Computed values

Q: What does PBEsol on HSE06 geometries give for Fe replacing Ga adjacent to In replacing Ga in beta-gallia (charge +1, spin 2, on the Ga site with 6 O at a mean 2.00 Å and the Ga site with 6 O at a mean 2.00 Å, about C1 symmetry, nucleus: O with 1 Fe at 1.82 Å, 1 Ga at 1.89 Å and 1 In at 2.17 Å, 1.82 Å from the atom with the most spin) (remark: the ground state is unsure)?
A: The isotropic ¹⁷O hyperfine constant A_iso is -6.20 MHz, the A_dip(¹⁷O) (A∥ = A_iso + 2A_dip) is 3.65 MHz, the e²qQ/h for ¹⁷O is -4.42 MHz and the N↑ − N↓ in the atom's Voronoi cell is 0.131 electrons.

Task: estimate the PBEsol on HSE06 geometries result for Co replacing Hf in hafnium zirconate (No. 7) (polar orthorhombic phase, Hf and Zr in alternate (001) planes, charge -2, spin 3/2, about C1 symmetry, nucleus: O with 1 Zr at 2.05 Å, 1 Hf at 2.07 Å and 1 Co at 2.08 Å, 2.08 Å from the atom with the most spin).
Answer: isotropic ¹⁷O hyperfine constant A_iso -12.8 MHz, A_dip(¹⁷O) (A∥ = A_iso + 2A_dip) -2.74 MHz, e²qQ/h for ¹⁷O 1.75 MHz and N↑ − N↓ in the atom's Voronoi cell 0.055 electrons

Task: estimate the PBEsol on HSE06 geometries result for Rh in an interstitial position in alpha-aluminium oxide (charge +1, spin 1, about S6 symmetry, nucleus: O with 4 Al at 1.85 to 1.98 Å, 4.66 Å from the atom with the most spin, mean of 6 alike).
Answer: isotropic ¹⁷O hyperfine constant A_iso -1.79 MHz, A_dip(¹⁷O) (A∥ = A_iso + 2A_dip) -0.35 MHz, e²qQ/h for ¹⁷O 2.20 MHz and N↑ − N↓ in the atom's Voronoi cell 0.004 electrons

Q: What does hybrid DFT (HSE06) give for Rh in an interstitial position in monoclinic hafnium dioxide (No. 14) (charge +2, spin 1/2, about Ci symmetry, nucleus: O with 4 Hf at 2.18 to 2.28 Å, 2.61 Å from the atom with the most spin, mean of 2 alike)?
A: The isotropic ¹⁷O hyperfine constant A_iso is -40.7 MHz, the A_dip(¹⁷O) (A∥ = A_iso + 2A_dip) is -11.7 MHz, the N↑ − N↓ in the atom's Voronoi cell is 0.074 electrons, the PAW-sphere s spin population of the atom is 0.005 electrons and the net p-electron spin within the atom's projector augmented-wave sphere is 0.059 electrons.